DFT results

compound & case & theory & remark & shortest Cl-Mo distance (adsorbate Cl, surface Mo) [Å] & longest Cl–Si bond in the adsorbed species [Å] \\
\hline
SiCl4* on Si-terminated tetragonal MoSi2(112) with Mo* preadsorbed at 19.4 nm⁻² & lateral cell area: 1.24 nm² & rev-vdW-DF2 & an adsorbed state may be short-lived; it may split as it lands & 2.50 & 2.14 \\